First-principles data

Task: estimate the PBEsol ΔSCF on r2SCAN+rVV10 geometries result for a surface Hf atom (bonded to 5 O and F, and to N of the adsorbate; 3.4 Å below the adsorbate-free surface's top heavy atom) beside intact adsorbed trisilylamine on amorphous HfO2 surface with F at an areal density of 6.7 atoms/nm² (surface coverage 0.84 nm⁻²) (remark: its lab check passed, but had no case like this; one small patch, and a learned potential made the glass; the surface is metastable, as it has a lower form; its calibration, in a metal, may not carry over; less sure for a transition metal in a compound).
Answer: Hf 4f7/2 binding energy (referenced to the vacuum level of the adsorbate-free surface, calibrated to one measured line) 22.01 eV